Ti2VGa3 (Immm)
functional: r2SCAN
average on-site plus induced spin moment μs per V: 0.67 Bohr magnetons

Ac2OsO6 (P21/c)
functional: r2SCAN
average on-site plus induced spin moment μs per Os: 2 Bohr magnetons

Ra2NbMoO6 (Fm-3m)
functional: r2SCAN
average on-site plus induced spin moment μs per Mo: 2.8 Bohr magnetons

Pd3Pt (I4/mmm)
functional: r2SCAN
average on-site plus induced spin moment μs per Pt: 0.53 Bohr magnetons

Cs3NaV2Cl9 (C2/m)
functional: r2SCAN+U+rVV10
average on-site plus induced spin moment μs per V: 2.5 Bohr magnetons

Sr3Ni2O6 (I4/mmm)
functional: r2SCAN
average on-site plus induced spin moment μs per Ni: 0.97 Bohr magnetons

LaMn2GeN (Cmcm)
functional: r2SCAN
average on-site plus induced spin moment μs per Mn: 3.84 Bohr magnetons

AuSb2H4F16 (P-1)
functional: r2SCAN+rVV10
average on-site plus induced spin moment μs per Au: 1 Bohr magnetons

NaPbCrCl6 (P-31c)
functional: r2SCAN+U+rVV10
average on-site plus induced spin moment μs per Cr: 3 Bohr magnetons

Bi2Ru2O7 (bismuth ruthenate) (Fd-3m)
functional: r2SCAN
average on-site plus induced spin moment μs per Ru: 1.58 Bohr magnetons

SrCo2GeAs (I4mm)
functional: r2SCAN
remark: With all its spins parallel, the crystal lies 7.8 meV per spin above this order in r2SCAN, which is far less than in the model. So its spins don't follow the model, and none of these values can be relied on
average on-site plus induced spin moment μs per Co: 0.86 Bohr magnetons

La2Cr2C3 (C2/m)
functional: r2SCAN
average on-site plus induced spin moment μs per Cr: 0.96 Bohr magnetons

NbVGa (Imma)
functional: r2SCAN
remark: With all its spins parallel, the crystal lies 8.0 meV per spin above this order in r2SCAN, which is far less than in the model. So its spins don't follow the model, and none of these values can be relied on
average on-site plus induced spin moment μs per V: 0.59 Bohr magnetons

CrNbN (P4/nmm)
functional: r2SCAN
remark: With all its spins parallel, the crystal lies 50 meV per spin above this order in r2SCAN, which is far less than in the model. So its spins don't follow the model, and none of these values can be relied on
average on-site plus induced spin moment μs per Cr: 0.99 Bohr magnetons

Ca5AgCl12 (C2/m)
functional: r2SCAN+rVV10
average on-site plus induced spin moment μs per Ag: 1 Bohr magnetons

V4Mn3Rh (P4/mmm)
functional: r2SCAN
remark: may be wrong, to judge by measurements
average on-site plus induced spin moment μs per V: 2.15 Bohr magnetons